[BEEF-vdW on rev-vdW-DF2 geometries] bare Rh(111), ordered monolayer of the carboxylic acid C12H24O3 (R-COOH → RCOO* + ½ H2, R = 11-hydroxyundecyl), 4.6 molecules per nm², 2 per cell (remark: this kind of calculation missed its lab check; such changes were mostly too negative): ΔΦ = -1.96 eV
[optB88-vdW on rev-vdW-DF2 geometries] clean NiAl(110), ordered monolayer of the thiol C6HF5S (R-SH → RS* + ½ H2, R = pentafluorophenyl), Γ = 2.89 molecules nm⁻², 1/cell (remark: this kind of calculation missed its lab check; such changes were mostly too negative; noisy by about 0.05 eV): ΔΦ = 0.11 eV
[optB88-vdW on rev-vdW-DF2 geometries] bare Pt(111), ordered monolayer of the phosphonic acid C2H7O3P (R-PO(OH)2 → RPO3H* + ½ H2, R = ethyl), 3.75 molecules per nm², 1 per cell (remark: this kind of calculation missed its lab check; such changes were mostly too negative; noisy by about 0.05 eV): ΔΦ = -1.72 eV
[optB88-vdW on rev-vdW-DF2 geometries] bare GaN(10-10), ordered monolayer of the phosphonic acid C4H11O3P (R-PO(OH)2 → RPO3H* + H*, R = butyl, H* on a surface anion), 3.04 molecules per nm², 1 per cell (remark: this kind of calculation missed its lab check; such changes were mostly too negative; protons moved, so the layer isn't quite the equation's product): coating-induced work function change Δφ from the vacuum level shift under flat-band conditions = 0.46 eV